Formula	Space group	Case	Functional	Remark	Result
a-Si$_3$N$_4$ surface bearing 4.3 NH$_2$ groups and 4.3 NH groups per nm²	-	bis(tert-butylimido)bis(dimethylamido)molybdenum adsorbed on a full inhibitor layer of butanal (bound by butanal → C4H8O*; 0.9 per nm²), 1.16 nm² cell, gas at 10 Pa	transition-state theory on rev-vdW-DF2//r2SCAN+rVV10	not checked against measurements; crowded by its periodic images; one patch of a glass that a learned potential made; the slab has a lower form; with estimated vibrations	common logarithm of the fraction of sites occupied by the intact molecule at equilibrium at 250 °C, disregarding reactions -6.2
an O vacancy in amorphous InGaZnO4 of low density (5.24 g/cm³)	-	mean over samples	DD-PBE0 + transition-state theory with r2SCAN prefactors	a learned potential made the glass; not checked against measurements	log10 defect diffusivity (cm²/s), 100 °C, E$_F$ at conduction band minimum, trapping at q = 0 -37.1; log10 defect diffusivity (cm²/s), 200 °C, E$_F$ at conduction band minimum, trapping at q = 0 -29.2; log10 defect diffusivity (cm²/s), 300 °C, E$_F$ at conduction band minimum, trapping at q = 0 -24.1; log10 defect diffusivity (cm²/s), 400 °C, E$_F$ at conduction band minimum, trapping at q = 0 -20.5
amorphous-like RuO$_2$ layer on Ru(0001) with 3.8 surface OH per nm² (modelling Ru's native oxide)	-	reaction O-H* + Hf(NMe2)4 → O-Hf(NMe2)3* + HNMe2 (Hf(NMe2)4 = tetrakis(dimethylamido)hafnium) at a full inhibitor layer of aniline (bound by aniline + OH* → C6H6N* + H2O; 3.8 per nm²), less one molecule per cell,, 1.57 nm² cell, gas at 10 Pa	transition-state theory on rev-vdW-DF2//r2SCAN+rVV10	not checked against measurements; from a constrained structure, not a true saddle; its electronic state is in doubt; one patch of a glass that a learned potential made; the top may be a constrained point on the way into the layer; with estimated vibrations	log10 of the net rate per site in s⁻¹ at 150 °C, for this reaction in the absence of competing ones -4.7; log10 of the net rate per site in s⁻¹ at 250 °C, for this reaction in the absence of competing ones -4.8; log10 of the net rate per site in s⁻¹ at 350 °C, for this reaction in the absence of competing ones -4.9
vitreous Si$_4$O$_5$N$_2$	-	reaction Si-O + H2O → Si-OH + H-O of one molecule with one Si-O bond, at one 1.62 Å bond picked as typical, with the attacked Si bonded to 4 O, and the leaving O to 2 Si at an angle of 128° to the bond	r2SCAN on r2SCAN+rVV10 geometries	the same calculation in r2SCAN+rVV10 missed its lab check on reaction energies; a learned potential made the glass; other bonds change too	reaction energy relative to the gas-phase molecule and the pristine glass (negative = exothermic) 0.75 eV
single gas-phase pair of neutral In and Te atoms	-	lowest electronic state found, head-on collision, by centre-of-mass energy	scalar-relativistic ωB97M-V	not checked against measurements	internuclear separation at closest approach for E = 1000 eV 0.732 angstrom; internuclear separation at closest approach for E = 3000 eV 0.528 angstrom
gas-phase bond fission of TaO$_2$Cl yielding TaO$_2$ + Cl	-	-	r2SCAN-D4//ωB97X-D3(BJ)	not checked against measurements	ΔE$_{diss}$(0 K) 4.58 eV
an isolated pair of neutral Sr and Ta atoms	-	lowest electronic state found, relative to the separate atoms	scalar-relativistic CCSD(T)	not checked against measurements; lacks spin-orbit coupling, which matters here; less sure, as one determinant describes the pair poorly	interaction energy ΔE$_{int}$ at 2.2 Å 1.905 eV; interaction energy ΔE$_{int}$ at 2.4 Å 0.931 eV
fluorine at the Σ9 (114)[1$\bar{1}$0] symmetric tilt grain boundary in bcc tungsten	-	substituting for W 1.2 Å from the boundary plane, one solute atom per 0.85 nm²	r2SCAN	this method missed its lab check	solute binding energy relative to a substitutional site in bulk W, negative if bound -2.44 eV
β-gallium oxide	C2/m, No. 12	Hf dopant on a Ga site, on the 4i site with 6 O neighbours at a mean 2.00 Å, with the pure elements as reservoirs	r2SCAN with HSE06 band edges	not checked against measurements	defect formation enthalpy with the Fermi energy at midgap -5.11 eV; defect charge state q (E$_F$ at midgap) 1 e
gas-phase dissociation SiH2(nPr) → SiH(nPr) + H	-	-	CCSD(T)//ωB97X-D3(BJ)	not checked against measurements	ΔE$_{diss}$(0 K) 2.85 eV
isolated Cu adatom on Ta(110) with 25% Ru in the top layer	-	-	PBEsol	the same calculation in r2SCAN+rVV10 missed its lab check on metal adatoms; the added element's arrangement is assumed	energy of adsorption from the free atom (negative for stable adsorption) -3.891 eV
a-Ta$_2$O$_5$ (4.7 OH/nm²)	-	HfCl4 adsorbed on a full inhibitor layer of butanethiol (bound by BuSH + OH* → C4H9S* + H2O; 3.1 per nm²), less one molecule per cell,, 1.27 nm² cell	rev-vdW-DF2//r2SCAN+rVV10	not checked against measurements; includes a rearrangement of the surface; one patch of a glass that a learned potential made; the slab has a lower form	molecular E$_{ads}$, negative for exothermic adsorption -1.57 eV
the reaction 7/2 [AlH(CH3)2]2(g) + 1/3 [CuI]3(g) → CuAl2(s) + 4 Al(CH3)3(g) + Al(CH3)2I(g) + 7/2 H2(g)	-	-	r2SCAN+rVV10//rev-vdW-DF2	this method missed its lab check, putting depositions too far uphill	ΔE$_{rxn}$ (electronic) 1.00 eV; reaction Gibbs energy at 200 °C with all gaseous species at partial pressures of 1 bar -2.38 eV; reaction Gibbs energy at 300 °C with all gaseous species at partial pressures of 1 bar -3.02 eV; reaction Gibbs energy at 400 °C with all gaseous species at partial pressures of 1 bar -3.67 eV
AuIn2	Fm-3m	averaged over orientations, single crystal with fully diffuse surfaces	r2SCAN + SOC + a Boltzmann size-effect model	not checked against measurements; its bulk resistivity comes from a calculation that missed its lab check	resistivity of a 5 nm wide square wire at 295 K 31.3 μΩ-cm; resistivity of a 10 nm wide square wire at 295 K 19.9 μΩ-cm; resistivity of a 20 nm wide square wire at 295 K 14.1 μΩ-cm; resistivity of a 50 nm wide square wire at 295 K 10.6 μΩ-cm
bare Cu(111)	-	reaction MoCl5 → MoCl4* + Cl* at a full inhibitor layer of butylphosphonic acid (bound by BuPO3H2 → PC4H10O3* + ½ H2; 5.4 per nm²), 1.48 nm² cell	optB88-vdW//r2SCAN+rVV10	not checked against measurements; a higher saddle may lie on the way; a lower path may exist; from a constrained structure, not a true saddle; the inhibitors move aside, over an unknown barrier; the top may be a constrained point on the way into the layer	transition-state energy referenced to the reactants at infinite separation 2.50 eV; change in transition-state energy on inhibition, inhibited minus uninhibited, most favourable site on each surface 4.94 eV
bare Ru(0001)	-	surface Ru atom (bonded to 9 Ru, and to O of the adsorbate; 0.1 Å above the adsorbate-free surface's top heavy atom; one of 2 alike) beside intact adsorbed MoO2Cl2, coverage 0.99 per nm²	r2SCAN+rVV10	partly dissociated, with a bond stretched by over 18%; at best metastable, as a reacted form is lower	shortest Ru–Ru bond length 2.61 angstrom; longest Ru–Ru bond 2.81 angstrom; Ru–O bond length to the adsorbate 2.08 angstrom
dissociative ionization of gaseous NbF by electron impact to give Nb + F⁺ + 2 e⁻	-	-	PBE0-D3(BJ)//ωB97X-D3(BJ)	not checked against measurements	thermochemical reaction threshold ΔE(0 K) 23.12 eV
Si-O bond breaking by H$_2$SO$_4$ in the water-solvated Si(OSiH$_3$)$_2$(CH$_3$)-OSiH$_3$ cluster model of a low-permittivity organosilicate	-	3 further explicit waters, etchant at 1 mol/L, its parts already together, associative path	ωB97M-V/SMD//B3LYP-D4	this method missed its lab check	E$_{el}$(reactant complex) − E$_{el}$(separated reactants) -39.2 kJ mol⁻¹; electronic energy ΔE of transition state 1 (hydrogen transfer and Si–O bond formation) referenced to the free reactants 17.5 kJ mol⁻¹; electronic energy of the adduct intermediate relative to the separated reactants 9.3 kJ mol⁻¹; electronic energy of TS2 (Si-O bond cleavage and H transfer) relative to the separated reactants 13.1 kJ mol⁻¹; electronic energy change from the isolated reactants to the product complex -34.5 kJ mol⁻¹
[VF$_6$]⁻ in aqueous solution	-	octahedral, singlet	ωB97M-V/SMD//B3LYP-D4 with 12 explicit outer waters	-	summed IAO partial charge of the outer waters -0.10 e
aluminum nitride (AlN)	-	vacant Al site, net spin 2 μB at charge +1 and 3 μB at charge 0	r2SCAN + one-dimensional multiphonon theory with HSE06 coupling	may be a broken-symmetry spin state; such values missed their lab check badly, and real capture can be far faster	hole capture cross-section σ$_p$ at room temperature via direct multiphonon emission, defect charge q = 0 before capture 4.3e-15 cm²
β-ZrF$_4$(100) plus one ZrF$_4$ formula unit	-	reaction ZrCl3* + F* + HCl(g) → ZrCl4* + HF(g) at the added Zr atom (originally bonded to 6 F), 1.54 nm² cell	ωB97M-V//r2SCAN+rVV10	not checked against measurements; a state may be metastable	reaction energy ΔE for taking up the ligand 0.57 eV
intermetallic PdAl	P2$_1$3, No. 198	vacant Al site	RPBE + dilute-defect thermodynamics	the same calculation in r2SCAN missed its lab check on diffusion in compounds	apparent defect formation energy at 300 °C, stoichiometric composition 1.58 eV; apparent defect formation energy at 300 °C, 0.2 at.% excess Al 2.30 eV; apparent defect formation energy at 300 °C, 0.2 at.% excess Pd 0.86 eV
amorphous In-Ga-Zn oxide (In:Ga:Zn = 2:1:2)	-	O atom (bonded to 3 In and 1 Zn at 2.02 to 2.24 Å), defect-free, quenched sample 2	r2SCAN	such values missed their lab check; a learned potential made the glass	¹⁷O quadrupole coupling C_Q (eQV_zz/h) -2.29 MHz; quadrupolar asymmetry parameter η$_Q$ 0.62
atomic Cu on a single SnS$_2$ sheet (1T polytype, isolated adatom)	-	unreacted with the surface	HSE06+D3(BJ)//r2SCAN+rVV10	the same calculation in r2SCAN+rVV10 missed its lab check	energy released on adsorbing a free atom from vacuum (positive if exothermic) 2.67 eV
the gas-phase reaction GeMe3(SH) → GeMe3 + SH	-	-	ωB97M-V//PBE0-D3(BJ)	not checked against measurements	bond dissociation enthalpy, ΔH_298 348.4 kJ mol⁻¹; free energy change ΔG for the reaction at 298 K, 1 bar 305 kJ mol⁻¹; free energy change ΔG for the reaction at 500 K, 1 bar 275 kJ mol⁻¹; free energy change ΔG for the reaction at 700 K, 1 bar 246 kJ mol⁻¹
a-SiO$_2$ (4.1 OH/nm²)	-	reaction [C2HN3]H* + RuO4 → [C2HN3]ORuO2(OH)* at a full inhibitor layer of 1,2,4-triazole (bound by triazole + OH* → C2H2N3* + H2O; 3.4 per nm²), 1.45 nm² cell	r2SCAN+rVV10	one patch of a glass that a learned potential made; the slab has a lower form	Bader atomic charge of the C atom taking part in the reaction, at the transition state 0.99 e; Bader atomic charge of the H atom taking part in the reaction, at the transition state 0.27 e
indium antimonide (InSb)	F$\bar{4}$3m, No. 216	interstitial H atom at an intrinsic stacking fault (ISF) on (111), charge +1	r2SCAN	not checked against measurements	minimum segregation energy over sites in the planar fault, for the side of the polar fault on which the defect has the lower energy, negative if bound to the fault -0.036 eV
bare Ge(100) slab with p(2×2) dimer buckling	-	O atom (in C5MoO5; bonded to C; one of 5 alike) of reacted Mo(CO)6 (split into C5MoO5 (on Ge) and CO (on Ge)), coverage 0.78 per nm²	r2SCAN on r2SCAN+rVV10 geometries	other products may be lower; less sure, as electrons probably drifted into a level that the hole pulls down	Bader charge on O in the core-hole state, including the charge of the hole -0.72 e; increase in the adsorbate's Bader electron population with the core hole (an overestimate of the charge transfer) 0.41
gaseous WF5(NHtBu)⁺	-	doublet, cation of: (tert-butylamido)pentafluorotungsten	ωB97X-D3(BJ)	the ion is at best metastable	highest Hirshfeld spin population among the fluorine atoms 0.01; Hirshfeld spin population on the tert-butylamido ligand 0.93
cubic diamond (carbon)	-	Fe interstitial defect, neutral, 2 unpaired electrons	HSE06	from a small supercell, whose images affect the defect strongly	on-site force constant of Fe along the softest direction 40.5 eV/Å²; on-site force constant of Fe along the intermediate principal axis 50.1 eV/Å²; Fe self-force constant along the stiffest principal axis 72.7 eV/Å²
the coincidence interface of RhAl(110) with O-terminated α-quartz SiO2(0001)	-	matched at 10:6 surface cells, rotated by 0°, SiO2 strained by 0.9% and -1.1%	r2SCAN	this method missed its lab check; an idealized interface; a lower structure may exist; the partner has distorted; the bare oxygen-rich face may have a lower form	interfacial work of adhesion 4.90 J m⁻²
TiF$_4$ adsorption complex on clean Rh(111)	-	coverage 1.01 per nm², intact	rev-vdW-DF2	-	closest bonding distance of adsorbate Ti to surface Rh 2.45 angstrom